First-principles data

Task: estimate the optB86b-vdW result for VMo3 (Fm-3m) (at 7.5 GPa).
Answer: reflectivity R(λ = 589 nm) 62.27 %, refractive index at 589 nm 3.972, imaginary part of the refractive index at 589 nm 4.170, refractive index at 193 nm 0.752 and imaginary part of the refractive index at 193 nm 3.166

Q: What does PBEsol give for V5Ir (Cmmm) (at 8 GPa)?
A: The reflectivity R(λ = 589 nm) is 62.66 % and the refractive index at 193 nm is 1.040.

Task: estimate the PBEsol result for the lead mercury telluride Pb3HgTe4 (P4/mmm) (8 GPa).
Answer: reflectivity R(λ = 589 nm) 69.17 %, imaginary part of the refractive index at 589 nm 5.197, refractive index at 193 nm 1.348 and imaginary part of the refractive index at 193 nm 1.889

Q: What does v2-sregTM give for the yttrium palladium selenide YPd5Se (P4/mmm) (uniaxial strain ε = -1.5% along [001])?
A: The reflectivity R(λ = 589 nm) is 50.99 %, the refractive index at 589 nm is 2.866, the imaginary part of the refractive index at 589 nm is 2.906, the refractive index at 193 nm is 1.539 and the imaginary part of the refractive index at 193 nm is 1.810.

Q: What does PBEsol give for the tantalum molybdenum nitride TaMoN (P4/nmm) (uniaxial strain ε = -1% along [001])?
A: The reflectivity R(λ = 589 nm) is 45.64 %, the refractive index at 589 nm is 3.584, the imaginary part of the refractive index at 589 nm is 2.315, the refractive index at 193 nm is 1.474 and the imaginary part of the refractive index at 193 nm is 2.373.

Task: estimate the r2SCAN result for ordered Ga2Te0.5Se2.5 (C2).
Answer: reflectivity R(λ = 589 nm) 44.90 %, refractive index at 589 nm 4.504, imaginary part of the refractive index at 589 nm 1.550, refractive index at 193 nm 1.669 and imaginary part of the refractive index at 193 nm 2.461

Q: What does r2SCAN give for Y2CoNi4Si3 (P-4m2) (+2% uniaxial strain along [100])?
A: The reflectivity R(λ = 589 nm) is 55.97 %, the refractive index at 589 nm is 2.538, the imaginary part of the refractive index at 589 nm is 3.247, the refractive index at 193 nm is 1.816 and the imaginary part of the refractive index at 193 nm is 1.778.

Task: estimate the PBEsol result for In2B2Al3As7 (R3m) (-3% biaxial strain in the (0001) plane).
Answer: reflectivity R(λ = 589 nm) 36.66 %, refractive index at 589 nm 3.971, imaginary part of the refractive index at 589 nm 0.606, refractive index at 193 nm 1.231 and imaginary part of the refractive index at 193 nm 2.664